First-principles data

PET-OMat-S (machine-learned potential) predicts that HfTiN (Cmmm) (+3.6% uniaxial strain along [001]) has a volume per atom of 14.2 Å³/atom.

WC predicts that a nanosheet of ZnBi2S4 has an electron affinity χ of 4.89 eV.

SevenNet-0 (machine-learned potential) predicts that ScInN2 (P4/mmm) has a volume per atom of 12.3 Å³/atom.

hybrid DFT (HSE06) gives a nanosheet of GeSb2STe3 a computed direct gap E_g,dir of 0.726 eV.

PET-OMat-S (machine-learned potential) gives Sb4TeSe (P-3m1) (+0.75% uniaxial strain along [0001]) a total energy per atom referenced to zero strain of 0.183 meV/atom and an applied uniaxial stress (σ > 0 for tension) of 0.248 GPa.

SevenNet-l3i5 (machine-learned potential) gives Mg4TiSiO8 (P3m1) a ΔH_f of -2.77 eV atom⁻¹.

DFT-PBEsol gives InAl7N8 (P3m1) (+1% isotropic strain within the (10-10) plane) a computed direct gap E_g,dir of 1.294 eV.

PET-MAD-S 1.6 (machine-learned potential) predicts that Sn4S7Se (R3m) has a B_0 of 46 GPa.

PET-OMat-S+D3(BJ) (machine-learned potential) gives CdZnS2 (Ima2) (-4.5% isotropic strain within the (100) plane) a volume per atom of 21.2 Å³/atom.

DFT (r2SCAN) gives SnSSe (C2) (atomic ordering with I212121 symmetry) a volume per atom of 30.7 Å³/atom.

rev-vdW-DF2 gives Ni2PAsSe6 (Cm) (-2.4% isotropic strain within the (001) plane) a volume per atom of 20.3 Å³/atom.

DFT-PBE predicts that a sheet of PtTe2 has an electron affinity χ of 4.05 eV.

DFT-PBEsol predicts that NaLiS2 (P63/mmc) has a minimum optical phonon frequency ω_min at the Γ point (imaginary modes negative) of -49.57 cm⁻¹.

PBE0@PBE gives PbZnSSe (P3m1) ([1-100] axis strained uniaxially by +0.75%) (remark: doubtful: the step to a band edge, which was taken from another method's bands, may not hold here) a computed energy gap of 0.98 eV.

DFT-PBE gives W5Mo3 (P2) (+2.25% [001]/[010] shear strain) an electronic DOS in a window of about ±0.2 eV centered on the Fermi energy of 0.509 states/eV per atom, a total energy per atom referenced to zero strain of 3.415 meV/atom and a shear stress of 3.004 GPa.

DFT-PBEsol gives Cu3Ga (Pmmm) a density of 8.811 g/cm^3, a mean nearest-neighbor separation of 2.549 Å, an a-axis lattice constant of 2.638 Å, a lattice parameter b of 3.589 Å, a cell parameter along the c axis of 5.182 Å and a mean Ga-site bond distance (CN = 12) of 2.601 Å.

DFT-PBEsol gives WC3O8 (C2) (16 GPa) a first-shell W bond distance (max.) of 1.976 Å and a ΔV/V of -10.09 %.

DFT (r2SCAN) predicts that scandium(III) nitride (P63mc) (with the lattice vectors of GaN) has a computed direct gap E_g,dir of 3.463 eV. Experiment gives unstrained ScN (rock-salt, Fm-3m) a smallest direct gap of 2.1 eV.

GFN1-xTB (tight binding) predicts that HfSi5N8 (Pm) (+1.2% isotropic strain within the (001) plane) has a harmonic average of the effective mass of holes over crystal directions of 2.333 m_e, a total energy per atom referenced to zero strain of 2.849 meV/atom and a mean biaxial stress (tension positive) of 3.125 GPa.

DFT-PBE gives MoPt2-type VNi2 (4.5 GPa) a computed energy gap of 0.00 eV.

DFT-PBEsol predicts that gallium monophosphide (R-3m) (+3.6% isotropic strain within the (0001) plane) (remark: doubtful) has an average high-frequency dielectric constant of 13.21 and a direction-averaged n(0) of 3.635. In the lab, unstrained GaP (F-43m) shows an electronic permittivity of 9.07 and a refractive index of 3.31 (visible).

DFT-PBEsol gives RuCoTiSi6 (I4mm) (remark: doubtful: it includes the strain energy of another functional's geometry) a ΔH_f of -0.38 eV atom⁻¹.

Tersoff (force field) predicts that GeSi2 (P-3m1) (+3.6% biaxial strain in the (0001) plane, other dimensions held) (remark: without LO-TO splitting) has a highest Γ-point phonon frequency of 486 cm⁻¹.

vdW-DF2 predicts that KLaNb2O6 (P4/mmm) has an electronic DOS in a window of about ±0.2 eV centered on the Fermi energy of 0.309 states/eV per atom.

SevenNet-l3i5 (machine-learned potential) gives Sn4ZrGe3 (P3m1) a ΔH_f of 0.15 eV atom⁻¹.

LAK predicts that TiNbSi4 (Amm2) has an electronic DOS in a window of about ±0.2 eV centered on the Fermi energy of 0.369 states/eV per atom.

DFT-PBEsol predicts that ScAg3C (Pm-3m) has a computed energy gap of 0.00 eV.

DFT-PBEsol predicts that MnPtTe2 (Pmma) ([100] axis strained uniaxially by -1%) has a magnetic moment of 0.79 Bohr magnetons per atom.

DFT-PBE gives Fe4Pd2PtNi (C2/m) a density of 10.80 g/cm^3, a mean nearest-neighbor separation of 2.619 Å, an a-axis lattice constant of 9.196 Å, a lattice parameter b of 5.316 Å, a cell parameter along the c axis of 4.597 Å and a conventional unit-cell parameter β of 109.2 deg.

DFT-PBEsol gives Al2NP (P4/mmm) an electronic DOS in a window of about ±0.2 eV centered on the Fermi energy of 0.135 states/eV per atom.

MACE-MPA-0 (machine-learned potential) predicts that GaAlO3 (R3m) has a ΔH_f of -2.04 eV atom⁻¹.

DFT (LDA) predicts that Ti5Al2C3 (R-3m) has an electronic DOS in a window of about ±0.2 eV centered on the Fermi energy of 0.332 states/eV per atom.